Calculated properties

Q: What does SG4 give for ZrRuSi2 in R-3m (on the lattice of ZrCoSi2)?
A: The electronic DOS in a window of about ±0.2 eV centered on the Fermi energy is 0.442 states/eV per atom, the avg. Fermi velocity v_F is 4.281 10⁵ m/s, the polarization-averaged intraband plasma energy is 4.480 eV, the intraband plasma frequency ω_p (E ∥ ab) is 4.877 eV, the c-axis Drude plasma frequency is 3.556 eV and the directionally averaged resistivity–mean free path product is 13.12 10⁻¹⁶ Ω m².

Q: What does MS-PBEl give for tetragonal Zn₂SiGeSb₄ in I4̄, #82?
A: The enthalpy of formation is 0.04 eV per atom.